Calculations on a (101̄0) slab of AgCo (#166) (3.9 Å slab) with PBE yield a mean nearest-neighbour (NN) spacing of 2.504 Å, a film thickness measured between the outermost atomic centers of 2.634 Å and a minimum atomic pair distance r_min of 2.228 Å.

With r²SCAN+rVV10, we obtain for a neutral Cs vacancy in Cu₂CsBr₃ (#63) (24-atom simulation cell) a total magnetization of the cell of 1 μB and a highest spin moment of any atom of 0.100 μB.

With PBE, we obtain for a neutral single vacancy (site 1 of 2) in ST12 Ge (24-atom simulation cell) an average displacement of first-nearest-neighbor atoms away from the defect site of 0.255 Å and a max. displacement of host atoms of 0.770 Å.

Calculations on a (010) slab of TaLaO₄ (#36) (22.0 Å slab) with PBE yield an E_vac − E_CBM of 2.8 eV.

With HSE03, we obtain for a neutral Hf antisite on the Zr site in a sheet of ZrHf₂SeS₅ (36-atom simulation cell) a calculated widest band gap in the vicinity of the Fermi level of 1.593 eV and a calculated energy gap between occupied and unoccupied states of 1.593 eV.

With PBE+D3(BJ), we obtain for an atomically thin sheet of FeOCl-type ZrNBr (3L) a CBM effective mass of 0.32 m₀.

Calculations on Fe₃Mn₃HfSi₅Ge (#1) with PET-OMat-S (machine-learned potential) (remark: not the ground state) yield a formation enthalpy of -0.5 eV atom⁻¹.

Calculations on a Pb atom occupying a Ga lattice site (site 1 of 3) in ordered TiGa₀.₇₅Al₀.₂₅ (#47) (on 1 of 12 sublattice sites) with PET-MAD-S 1.6 (machine-learned potential) yield a ΔE_sub of 1.5 eV.

With PBE+D3(BJ)-ATM, we obtain for an atomically thin sheet of ordered InSe₀.₅S₀.₅ (#164) (2L) an E_vac − E_CBM of 4.5 eV.

Calculations on KNaPbN2 (P-4m2) with PET-MAD-S 1.6 (machine-learned potential) yield a volume per atom of 21 Å³ per atom.

Calculations on a (110) slab of LaH₃ (#225) (9.8 Å slab) with LDA (remark: doubtful: it includes the strain energy of another functional's geometry) yield a specific surface energy of 1.0 J/m^2.

Calculations on a (100) slab of PtIrSi₂ (#31) (5.3 Å slab) with PBE (remark: doubtful: it includes the strain energy of another functional's geometry) yield a specific surface energy of 1.9 J/m^2.

Calculations on VTaN₂ (#44) with SevenNet-l3i5 (machine-learned potential) (remark: without LO-TO splitting) yield a highest phonon wavenumber at q = 0 (without LO–TO splitting) of 531 cm-1.

Calculations on a (001) slab of Mo₂WSi₆ (#21) (13.2 Å slab) with PET-MAD-S 1.6 (machine-learned potential) yield a specific surface energy of 1.8 J/m^2.

With PBE, we obtain for scheelite-type LuVO4 (I41/a) a crystallographic density Dx of 6.849 g cm⁻³, a mean nearest-neighbour (NN) spacing of 1.838 Å, a cell length a of 5.023 Å, a unit-cell edge length c of 11.14 Å and an average distance from Lu to its 8 nearest neighbors of 2.348 Å. Experiment gives LuVO4 (zircon-type, I41/amd) a density of 6.266 g/cm³ (single crystal, 296 K, X-ray density, single-crystal X-ray diffraction).

With PBE, we obtain for Zn₂SO (#115) a volume per atom of 16 Å³ per atom.

Calculations on a (010) slab of MgSi (#2) (5.8 Å slab) with BLYP yield a DOS within ~0.2 eV of EF of 0.308 states/eV per atom.

Calculations on an atomically thin sheet of ordered H₂Mg₀.₅Cd₀.₅O₂ (#12) (2L) with PBE+D3(BJ) yield a mh* (harmonic average over directions) of 1.111 m₀.

With PBE+D4, we obtain for a (001) slab of anticotunnite Na₂S (12.5 Å slab) an E_vac − E_CBM of 2.0 eV.

With optB88-vdW, we obtain for a (010) slab of ordered In₀.₂Ga₀.₈P (#8) (7.8 Å slab) an ionization energy of 5.6 eV.

Calculations on a (112̄0) slab of 1T-PtTe₂ (4.1 Å slab) with SevenNet-l3i5 (machine-learned potential) yield a specific surface energy of 0.5 J/m^2.

Calculations on Mn₃SeTe₂ (#164) with LDA yield a DOS within ~0.4 eV of EF of 0.799 states/eV per atom, a spin polarisation near the Fermi level of -42.71 % and a highest spin moment of any atom of 3.973 μB.

Calculations on Al₄C₂Si (#166) with PET-OMAD-S (machine-learned potential) yield a formation enthalpy of 0.0 eV atom⁻¹.

With PBEsol, we obtain for a (10-10) film of WMoGe2 (about 8 Å thick, with P for the outermost Ge) a mean nearest-neighbour (NN) spacing of 2.479 Å, a vertical height h between the lowest and highest atoms of 7.069 Å and a minimum distance d_min from a substitution site to any atom in the rest of the slab of 2.442 Å.